First-principles data

Formula, Symmetry, Case, Functional, Remark, Result
nickel monoaluminide (NiAl), No. 221, "Ti dissolved, chemical potentials bounded by the elemental phases or spontaneous vacancy formation, competing compounds not considered", RPBE on r2SCAN geometries, the same calculation in r2SCAN missed its lab check; this route is in doubt, "equilibrium Ea for Ni-vacancy-assisted diffusion from the ground-state site, Ni-rich 6.01 eV; equilibrium activation energy for diffusion by the Al vacancy mechanism, relative to its most stable site (Ni-rich limit) 2.43 eV; equilibrium activation energy for diffusion by the Ni vacancy mechanism, relative to its most stable site (Al-rich limit) 2.89 eV; equilibrium Ea for Al-vacancy-assisted diffusion from the ground-state site, Al-rich 3.47 eV"
product complex of the gas-phase protolysis Ru(EtCp)(dmpd) + HI → Ru(EtCp)I + Hdmpd, -, "singlet; Hdmpd: 2,4-dimethyl-1,3-pentadiene, dmpd: 2,4-dimethylpentadienyl", PW6B95-D3(BJ)//ωB97X-D3(BJ), not checked against measurements, enthalpy relative to the separated reactants at 298 K -99.7 kJ/mol
reduced-density amorphous InGaZnO4 (ρ = 4.75 g cm⁻³), -, "In atom (bonded to 5 O at 2.08 to 2.22 Å), undefected host, quenched structure no. 4", HSE06 on r2SCAN geometries, "such values missed their lab check, which had only other elements; a learned potential made the glass", C_Q(¹¹⁵In) -284 MHz
baddeleyite-type hafnium oxide, -, "Si(Hf)-Sr(Hf) associate, charge -2, C1 symmetry, local vibrational mode: the 2nd highest of 3", PBEsol at r2SCAN's lattice, "its lab check passed, but had no case like this", harmonic vibrational wavenumber 859 cm^-1
Ir(C2H4) on Ir(111) with 9.7 preadsorbed Zn atoms per nm², -, simulation cell of 1.03 nm² in the surface plane, rev-vdW-DF2, this method missed its lab check on clean surfaces, "formation energy relative to Ir(s), CH4(g) and H2(g) 1.25 eV; change in adsorbate binding energy from the clean surface (positive = weakened, negative = strengthened) -0.87 eV"
pristine Co(0001), -, "reaction [C2H5O]* + MoO2Cl2 → Cl* + [C2H5O]MoO2Cl at a full inhibitor layer of ethanol (bound by EtOH → C2H5O* + ½ H2; 5.4 per nm²), at a gas pressure of 10 Pa, in a 1.47 nm² simulation cell", transition-state theory on optB88-vdW//r2SCAN+rVV10, not checked against measurements; the separated products may be too high; with estimated vibrations, "Arrhenius desorption energy E_des of the gaseous product, T = 400 °C 1.27 eV; decadic logarithm of the rate constant for release of the gaseous product from the surface in s⁻¹ at 400 °C 8.9"
the gas-phase dissociation SiHBr2⁺ → SiBr2 + H⁺, -, -, ωB97M-V//ωB97X-D3(BJ), not checked against measurements, E_diss at 0 K 7.79 eV
the aqueous equilibrium [Ru(H2O)6]³⁺ + HS⁻ ⇌ [Ru(HS)(H2O)5]²⁺ + H2O, -, "ligand, in any protonation state: sulfide", LC-ωPBE-D3(BJ)/SMD//B3LYP-D4 with no outer waters, the same calculation in ωB97M-V/SMD missed its lab check; the method's mean absolute error on like measurements is 8.8 log units, log K for binding at 25 °C 27.5
magnesium–cesium neutral-atom pair in isolation, -, "unrestricted formalism, lowest electronic state obtained", scalar-relativistic r2SCAN, -, number of excess majority-spin electrons at a distance of 1.3 Å 1; number of excess majority-spin electrons at a distance of 1.4 Å 1; number of excess majority-spin electrons at a distance of 1.5 Å 1; number of excess majority-spin electrons at a distance of 1.6 Å 1; number of excess majority-spin electrons at a distance of 1.8 Å 1; number of excess majority-spin electrons at a distance of 2 Å 1
layered hexagonal (held flat) AlN with B on 8.33% of the cation sites, -, "stress-free, one quasi-random Al44B4N48 cell", r2SCAN+rVV10, -, "effective coordination number around Al 4.3; d_mean(Al), bond length 1.920 angstrom; effective coordination number around B 3.0; d_mean(B), bond length 1.553 angstrom; effective coordination number around N 3.6; d_mean(N), bond length 1.839 angstrom"
non-crystalline In–Ga–Zn oxide with [In]:[Ga]:[Zn] = 1:3:2, -, "O atom (neighbours Ga at 1.84 Å (which has 4 O), Ga at 1.85 Å (4 O), Zn at 1.97 Å (4 O)), defect-free, melt-quenched sample 2, broadened by 1 eV, energy scale aligned to the experimental peak of ZnO", LAK with a full core hole on r2SCAN geometries, not checked against measurements; a learned potential made the glass, O K-edge absorption cross section at the 1st of 2 peaks 1.43 Mb; peak absorption cross section at the oxygen K edge (2nd peak out of 2) 0.85 Mb
beta-silicon nitride, -, "Ti(Si) center, lowest-energy configuration for each charge state", DD-r2SCAN, the supercell may bias an open shell's anisotropy; not checked against measurements, "rate of change of the formation energy with equibiaxial tensile strain in (001), charge -1, Fermi level at the top of the valence band -184 meV/%; lowest slope of formation energy vs. tensile strain among defect orientations, uniaxial stress along [100], charge -1, Fermi level at the valence band maximum -98 meV/%; strain coefficient of the formation energy (tension positive) for uniaxial loading along [100] with free lateral relaxation, most positive over orientations, charge -1, Fermi level at EV -28 meV/%"
F_O defect in a-In-Ga-Zn-O with a cation ratio of In:Ga:Zn = 1:1:2, -, "on a threefold-coordinated O site with Ga (1.79, 1.85 Å) and Zn (1.94 Å) neighbors in the pristine host", DD-PBE0, a learned potential made the glass; not checked against measurements; one site in one model, trap depth Ec − Et (+1/-1) -0.35 eV
gas-phase EI fragmentation pathway AsHBr2 + e⁻ → AsHBr + Br⁺ + 2e⁻, -, -, CCSD(T)//ωB97X-D3(BJ), not checked against measurements, thermodynamic threshold (T = 0 K) 14.20 eV
Nb2O5 glass, -, "reaction Nb-O + H2O → Nb-OH + H-O of one molecule with one Nb-O bond, single typical site: bond length 2 Å, Nb under attack with 6 O neighbors, departing O with 2 Nb neighbors and a bond angle of 163°", PBE0-D3(BJ) on r2SCAN+rVV10 geometries, not checked against measurements; a learned potential made the glass; other bonds change too; the search is unsure in glasses with a metal, E(pre-reaction complex) − E(empty glass) − E(free molecule) -0.67 eV
mono-H-terminated Si(100)-(2×1) (one H bonded to each dimer atom), -, "etch step (*Si)2(*SiH)SiF + HF(g) → (*Si)(*SiH)SiF2 + *SiH (HF breaking the Si-Si back bond), lateral cell area of 1.18 nm²", r2SCAN+rVV10, -, "r(Si-F) at the TS, bond formed 1.95 angstrom; r(Si-H) at the TS, bond formed 1.84 angstrom; F-H separation at the saddle point (bond broken in the reaction) 1.12 angstrom; Si···Si separation in the transition state, a bond that is broken 2.75 angstrom; lower bound on the imaginary frequency of the first-order saddle point 740 cm^-1"
the reaction SiHN(C(CH3)(NCH3))(CH3)* → Me-amd* + SiH* on Si-terminated MnP-type RhSi(011) (axes b < a < c), -, "Me-amd: N,N'-dimethylacetamidinate", rev-vdW-DF2, the saddle has no imaginary mode on a rigid slab, N-Si bond length in the transition state (breaking bond) 2.11 angstrom; net atomic Bader charges summed over the adsorbate in the transition state -0.08 e; ΔE_ZPE‡ for the forward reaction -0.04 eV
an O vacancy near the interface of monoclinic HfO2(001) on amorphous SiO2, -, "2.2 Å into the amorphous SiO2 from interface 1, total charge +1, reaction: among the atoms of Si-H-Si, a step that breaks Hf-O, Hf-O, Si-O, Si-O and Si-H and forms Si-Si and O-H", HSE06 hybrid DFT, one path at one site in one model; a more direct path may be much lower; may include a change elsewhere in the stack; the products have a lower arrangement; not checked against measurements, reverse energy barrier 1.25 eV
"dried a-SiO2 with strained, exposed Si sites and 1.4 free OH/nm²", -, "reaction B2H6 → B2H5* + H* (in which further bonds part too, opening one of the surface's Si-O bonds), lateral cell area: 1.45 nm²", optB88-vdW//r2SCAN+rVV10, r2SCAN+rVV10 missed its lab check on barriers; one patch of a glass that a learned potential made; the slab has a lower form, reaction barrier from the adsorbed state 0.64 eV; TS energy relative to separated reactants 0.12 eV
amorphous Ta2O5 surface of 4.7 OH/nm² carrying the O-MoF5* product of the MoF6 step O-H* + MoF6 → O-MoF5* + HF, -, "H2 adsorbed, at a gas pressure of 10 Pa, in a 1.27 nm² simulation cell", transition-state theory on r2SCAN+rVV10, not checked against measurements; one patch of a glass that a learned potential made; the precursor's own reaction is doubtful; the slab has a lower form, "common logarithm of the fraction of sites occupied by the intact molecule at equilibrium at 250 °C, disregarding reactions -7.7"
c-indium oxide, -, "vanadium at the In position, In position of site symmetry C2, defect charge +2, defect density 1E20/cm³, electron-phonon scattering not included", PBEsol (partly with r2SCAN force constants) + T-matrix and Boltzmann transport, the same calculation in r2SCAN missed its lab check on dopants that give free carriers; the defect's scattering is probably a little low, relative lowering of the 300 K lattice thermal conductivity 16 %; 1/κ_defective − 1/κ_pristine at room temperature 15 m K/kW
cleavage of the Ge–H bond in the germanium cluster model GeH(GeH3)(OH)–H by HF in aqueous solution, -, "adduct-free direct pathway, 1 M etchant, 3 added explicit waters", ωB97M-V/C-PCM//B3LYP-D4, this method missed its lab check; ωB97M-V's barriers for Ge and SiGe are far above those from measured etch rates, largest free energy barrier at 25 °C measured from the reactants or any preceding minimum 126.0 kJ/mol; log10 of the Eyring rate constant per bond (s⁻¹) at 25 °C and 1 M etchant -9.3
gas-phase reaction between PtCl2(CO)2 and SiF2 yielding the insertion product Pt(SiClF2)Cl(CO)2, -, -, ωB97M-V//ωB97X-D3(BJ), this method missed its lab check on transition metals' reaction enthalpies, ΔH_rxn at 298 K -261.6 kJ/mol; ΔG of reaction at 100 °C and 1 bar -201.1 kJ/mol; ΔG of reaction at 200 °C and 1 bar -184.0 kJ/mol; ΔG of reaction at 300 °C and 1 bar -166.9 kJ/mol; ΔG of reaction at 400 °C and 1 bar -149.8 kJ/mol
non-crystalline In–Ga–Zn oxide with [In]:[Ga]:[Zn] = 10:1:1, -, "O atom (bonded to 2 In and 1 Ga; 3.14 Å from the defect) at an O vacancy (charge +2; the missing O was bonded to 3 In; nearest metals In at 2.4 Å, In at 2.6 Å, In at 2.9 Å, In at 2.9 Å and Zn at 3.2 Å)", HSE06 on r2SCAN geometries, "such values missed their lab check; a learned potential made the glass; the sign means little, as η is near 1", C_Q(¹⁷O) 4.74 MHz